Calculated properties

NiFe (R-3m), (11-20) surface, 8.8 Å film by PBE -> N(E) within ~0.2 eV of E_F 1.024 states/eV per atom, spin polarization ratio near the Fermi energy -70.65 %, largest single-site spin moment (m_max) 2.979 Bohr magnetons
ZrCuSiAs(100) (#129), thickness t = 3.6 Å by PBEsol -> N(E) within ~0.2 eV of E_F 0.642 states/eV per atom
Fe2CoAl(110) (#123), thickness t = 5.7 Å by PBE -> N(E) within ~0.2 eV of E_F 1.040 states/eV per atom, spin polarization ratio near the Fermi energy -57.41 %, largest single-site spin moment (m_max) 2.521 Bohr magnetons
TaSiC2 (P3m1), (11-20) surface, 9.7 Å film by revPBE -> N(E) within ~0.2 eV of E_F 0.305 states/eV per atom
tungsten diphosphide(110) (#12), thickness t = 5.8 Å by LDA -> N(E) within ~0.2 eV of E_F 0.521 states/eV per atom
PtSn4 (Ccce), (001) surface, 9.6 Å film by r²SCAN+SOC -> N(E) within ~0.2 eV of E_F 0.483 states/eV per atom
Ni5Ag2(100) (#12), thickness t = 15.3 Å by PBE -> N(E) within ~0.2 eV of E_F 1.378 states/eV per atom, spin polarization ratio near the Fermi energy -69.47 %, largest single-site spin moment (m_max) 0.714 Bohr magnetons
MnP-type iridium monosilicide(100), thickness t = 11.1 Å by LDA -> N(E) within ~0.2 eV of E_F 0.628 states/eV per atom
Y2ClF (R3m), (11-20) surface, 3.7 Å film by LDA -> N(E) within ~0.2 eV of E_F 1.095 states/eV per atom
SrPdCdGa2(110) (#129), thickness t = 4.4 Å by PBEsol (remark: doubtful) -> N(E) within ~0.2 eV of E_F 0.715 states/eV per atom
rock-salt scandium monoselenide(001), thickness t = 10.8 Å by PBE -> N(E) within ~0.2 eV of E_F 0.640 states/eV per atom
PdAu3, thin film exposing the (111) face, ~9 Å thick, outermost Au replaced by Cd by LDA (remark: doubtful) -> N(E) within ~0.2 eV of E_F 0.402 states/eV per atom
TlAuP2(11-20) (#160), thickness t = 4.0 Å by PBE+D3 -> N(E) within ~0.2 eV of E_F 0.497 states/eV per atom
MnCu5 (P2/m) by PBEsol -> N(E) within ~0.2 eV of E_F 0.461 states/eV per atom, spin polarization ratio near the Fermi energy -36.61 %, largest single-site spin moment (m_max) 3.540 Bohr magnetons
dicalcium nitride(11-20) (#166), thickness t = 3.6 Å by LDA -> N(E) within ~0.2 eV of E_F 0.359 states/eV per atom
VNbCN (P3m1), (11-20) surface, 5.8 Å film by PBE -> N(E) within ~0.2 eV of E_F 0.756 states/eV per atom
cobalt disilicide, thin film exposing the (111) face, ~9 Å thick, outermost Si replaced by Cu by PBE -> N(E) within ~0.2 eV of E_F 0.361 states/eV per atom
Y2Ni2Ge, thin film exposing the (100) face, thickness: approx. 8 Å, indexing: ordered cell, substitution: Cu for outermost Ni by LDA -> N(E) within ~0.2 eV of E_F 0.834 states/eV per atom
Ag3Sb(100) (#59), thickness t = 7.2 Å by PBE -> N(E) within ~0.2 eV of E_F 0.351 states/eV per atom
FeCo2(0001) (#164), thickness t = 6.2 Å by PBE -> N(E) within ~0.2 eV of E_F 1.125 states/eV per atom, spin polarization ratio near the Fermi energy -71.28 %, largest single-site spin moment (m_max) 2.557 Bohr magnetons
fcc aluminum by PBEsol -> N(E) within ~0.2 eV of E_F 0.391 states/eV per atom, Fermi-surface average of v_F 14.97 10⁵ m/s
Fe3Ga, thin film exposing the (111) face, with a thickness of about 8 Å by LDA -> N(E) within ~0.2 eV of E_F 0.971 states/eV per atom, spin polarization ratio near the Fermi energy -46.95 %, largest single-site spin moment (m_max) 2.505 Bohr magnetons
SrAl4(100) (#139), thickness t = 8.8 Å by r²SCAN+D4 -> N(E) within ~0.2 eV of E_F 0.383 states/eV per atom
ScAuGa(11-20) (#186), thickness t = 4.4 Å by r2SCAN -> N(E) within ~0.2 eV of E_F 0.831 states/eV per atom
IrCoNiSi6(100) (#44), thickness t = 3.8 Å by PBE -> N(E) within ~0.2 eV of E_F 0.528 states/eV per atom
CsCl-type HfCo(110), thickness t = 13.4 Å by PBE -> N(E) within ~0.2 eV of E_F 0.707 states/eV per atom, spin polarization ratio near the Fermi energy 14.87 %, largest single-site spin moment (m_max) 0.901 Bohr magnetons
MoCoNiCu(100) (#119), thickness t = 7.2 Å by AM05 -> N(E) within ~0.2 eV of E_F 1.042 states/eV per atom
ZnPt(001) (#198), thickness t = 7.3 Å by PBE -> N(E) within ~0.2 eV of E_F 0.367 states/eV per atom
C14 YOs2 (P63/mmc), (10-10) surface, 4.5 Å film by vdW-DF -> N(E) within ~0.2 eV of E_F 1.377 states/eV per atom
HfTiN (#65) by revPBE -> N(E) within ~0.2 eV of E_F 0.444 states/eV per atom
CaAl2Si2, (11-20) film, about 8 Å thick, with Y for the outermost Ca by PBE -> N(E) within ~0.2 eV of E_F 0.480 states/eV per atom
Ni2GaBi(010) (#26), thickness t = 12.0 Å by PBEsol -> N(E) within ~0.2 eV of E_F 0.425 states/eV per atom